First-principles data

* Se3O4 [P3_121]: r2SCAN+rVV10 ΔEf -0.55 eV atom⁻¹
* Ag2GeTeO6 [R3]: r2SCAN+rVV10 ΔEf -1.08 eV atom⁻¹
* Zr2N2Po [C2/c]: DFT-r2SCAN ΔEf -1.54 eV atom⁻¹
* Pd7Al13 [P3m1]: DFT-r2SCAN ΔEf -0.69 eV atom⁻¹